Calculated properties

When the (010) face of La3Si2O (C2/c) is calculated with r²SCAN, the work function φ is 2.5 eV.